Within rev-vdW-DF2 on r²SCAN+rVV10 geometries, one CO molecule on free-standing trigonal-prismatic (1H) monolayer MoS2 with a vacancy cluster of one Mo and all six surrounding S (chemisorbed) (remark: one such state, which may not be the lowest) is found to have a size of the largest atomic moment that opposes the main one (in its PAW sphere) of 0.34 μB and a size of the largest atomic moment (in its PAW sphere) of 0.36 μB.